Calculated properties

compound & space group & system & theory & remark & result \\
\hline
B2 HgLi & - & - & PBE+D3 & - & density of states within about 0.2 eV of the Fermi level 0.296 states/eV per atom; mean Fermi velocity 12.10 10⁵ m/s; shear modulus (Hill average) 17.20 GPa; Young's modulus (Hill average) 43.83 GPa; elastic constant C11 44.03 GPa; elastic constant C12 26.57 GPa \\
Sn2GeSi & Pmm2 & -2.25% uniaxial strain along [100] & DFT (PBEsol) & doubtful & density of states within about 0.2 eV of the Fermi level 0.097 states/eV per atom \\